{"formula": "SnCdPbTeSe₂", "sg": "#8", "xc": "B3LYP", "remark": "doubtful: it includes the strain energy of another functional's geometry", "mixing energy relative to PbCdSnTe₃ and PbCdSnSe₃ in the Cm structure [meV atom⁻¹]": 8.852}